alpha-Sn3Co by r²SCAN -> formation energy 0.1 eV/atom
tetragonal Tb5PbTe4 [I4/m, No. 87] by r2SCAN+rVV10 -> formation energy -1.5 eV/atom